Computed values

At the GGA-PBEsol level, Sr2Au2ZnSi5 [Amm2] (+0.5% uniaxial strain along [100]) shows a volume of 19.3 Å³ per atom.